Calculated properties

Mn6 cluster adsorbed on clean GaN(101̄0), before reaction with the surface / r2SCAN+rVV10 (remark: this method missed its lab check; a larger cell may hold a lower, longer shape; the flat form isn't level) / energy of the heaped or upright form less the flat-lying form 0.42 eV
a 6-atom Co cluster on bare TiC(100), unreacted with the surface / r2SCAN+rVV10 (remark: this method missed its lab check) / energy of the heaped or upright form less the flat-lying form 0.40 eV
Ag5 cluster adsorbed on clean GaAs(110), before reaction with the surface / PBEsol (remark: the same calculation in r2SCAN+rVV10 missed its lab check; the flat form isn't level) / energy of the heaped or upright form less the flat-lying form 0.32 eV
a 5-atom Ni cluster on Ti(0001), unreacted with the surface / r2SCAN+rVV10 (remark: this method missed its lab check; the slab's magnetism may be an artefact) / energy of the heaped or upright form less the flat-lying form 2.04 eV
a 6-atom Mn cluster on monolayer h-BN, unreacted with the surface / r2SCAN+rVV10 (remark: this method missed its lab check) / energy of the heaped or upright form less the flat-lying form -2.02 eV
Ni_5/TiN(111)-Ti (clean surface, Ti-terminated), before reaction with the surface / PBEsol (remark: the same calculation in r2SCAN+rVV10 missed its lab check; includes a change of the slab's own moment; the slab's magnetism may be an artefact) / energy of the heaped or upright form less the flat-lying form 1.91 eV
a 4-atom Ir cluster on monolayer MoS2, unreacted with the surface / HSE06+D3(BJ)//r2SCAN+rVV10 (remark: the same calculation in r2SCAN+rVV10 missed its lab check) / energy of the heaped or upright form less the flat-lying form -0.91 eV
a 2-atom Cu cluster on α-cristobalite SiO2(101) with 4.9 NH2 per nm², unreacted with the surface / r2SCAN+rVV10 (remark: this method missed its lab check; may include a change of the surface itself; the surface is metastable, as it has a lower form) / energy of the heaped or upright form less the flat-lying form 0.19 eV